crystal; case; functional; remark; Ge contribution to the conduction band minimum [%]; conduction band edge spin splitting (minority minus majority) [eV]
InAlP2 in the P-4m2 structure with 12.5% Ge occupancy of the Al sublattice (1.4×10²¹ cm⁻³); atomically ordered alloy, neutral dopants on a regular lattice, r2SCAN cell of the dopant-free crystal, SOC off; TASK on r2SCAN geometries; not checked against measurements; 5.3; 0.057